DFT results

Within r2SCAN meta-GGA, ordered Cd<sub>0.25</sub>Zn<sub>0.75</sub>Se<sub>0.5</sub>Te<sub>0.5</sub> in R3m (+2.25% uniaxial strain along [11-20], other dimensions held) (remark: without LO-TO splitting) is found to have a top zone-centre optical mode of 219 cm^-1.

MgIn2GeN4 in I-42m (-1% biaxial strain in the (100) plane) was studied in DFT (PBEsol), where its calculated E<sub>g</sub> equals 0.9 eV.

CY<sub>2</sub>Zn in P6<sub>3</sub>/mmc was studied in DFT (PBEsol), where its elastic stiffness constant C<sub>33</sub> equals 71.98 GPa, its elastic stiffness constant C<sub>44</sub> equals 7.58 GPa, its ν<sub>H</sub> equals 0.390, its longitudinal sound speed in the polycrystalline material equals 4.158 km s⁻¹, its aggregate shear-wave velocity V<sub>S</sub> equals 1.767 km s⁻¹ and its θ<sub>D</sub> from elastic constants equals 218.3 K.

Within PET-OMat-S (machine-learned potential), Ag2CdGeS4 in I-42m (-2% uniaxial strain along [100]) is found to have a strain energy of 0.826 meV/atom and a longitudinal stress in uniaxial tension (+) or compression (−) of -0.555 GPa.